formula  system  functional  remark  result
the gas-phase oxygen transfer RhCl(CO)2 + N2O → RhOCl(CO)2 + N2  -  ωB97M-V//ωB97X-D3(BJ)  this method missed its lab check on activation energies  enthalpy of the singlet transition state relative to the separated reactants at 298 K 111.6 kJ mol⁻¹
the reaction Rh(CH3CH(CH2)CH3)F2* → Rh(CH3CH(CH2)CH3)F* + F* on Al/Rh-terminated RhAl(110)  -  RPBE//rev-vdW-DF2  further bonds break past the saddle  intrinsic activation energy of the surface step, from the adsorbed reactant 0.51 eV
the reaction Pt(CH3)* + H* → Pt* + CH4* on Pt(111)  -  optB88-vdW//rev-vdW-DF2  this method puts whole depositions too far uphill  energy change of the surface reaction, each species adsorbed on its own 0.21 eV
cubic Y2O3  Cl incorporated on the O sublattice (Cl_O), in its lowest form at each charge  DD-r²SCAN  not checked against measurements  trap level Et − Ev (+/0) 5.64 eV; pressure coefficient of the (+1/0) transition level relative to the valence band maximum 14 meV/GPa; pressure coefficient of EC − ε(+1/0) 15 meV/GPa